{"compound": "SiO2 in the amorphous state", "system": "reaction Si-O + CH3OH → Si-OCH3 + H-O of one molecule with one Si-O bond, attack on the Si of an SiO4 unit at one 1.64 Å bond chosen for a low saddle point, leaving O shared by 2 Si with a bridging angle of 128°", "method": "r2SCAN+rVV10", "remark": "barely checked against measurements; a learned potential made the glass; probably about 0.2 eV too low, to judge by coupled cluster on molecules", "E_TS (vs. free gas + empty glass) [eV]": 0.18, "ΔE‡ relative to the molecule's lowest minimum beside the bond [eV]": 0.51}